Simulation summary

amorphous In-Ga-Zn oxide (In:Ga:Zn = 2:1:1), O atom (bonded to 1 In, 1 Ga and 2 Zn; to 1 In, 1 Ga and 1 Zn without the defect; 2.50 Å from the defect) at an O vacancy holding two H (charge 0; as two H on metals; the missing O was bonded to 1 In, 1 Ga and 1 Zn; nearest metals Zn at 1.5 Å, Ga at 2.0 Å, In at 2.2 Å, Ga at 2.8 Å and Zn at 3.7 Å) | r2SCAN (remark: such values missed their lab check; a learned potential made the glass) | quadrupole coupling C_Q of ¹⁷O: -2.99 MHz | field-gradient asymmetry η: 0.80
InGaZnO<sub>4</sub> in a low-density amorphous state at 4.75 g/cm³, O atom (bonded to 2 Ga and 1 Zn; 2.71 Å from the defect) at an O vacancy holding one H (charge -1; as H on metal; the missing O was bonded to 1 In, 1 Ga and 1 Zn; nearest metals Zn at 1.6 Å, Ga at 2.0 Å, In at 2.5 Å, Ga at 3.2 Å and Zn at 3.7 Å) | LAK on r²SCAN geometries (remark: such values missed their lab check; a learned potential made the glass; metals trap two of the electrons, and in HSE06 such forms are almost never as stable as charge +1) | quadrupole coupling C_Q of ¹⁷O: 5.13 MHz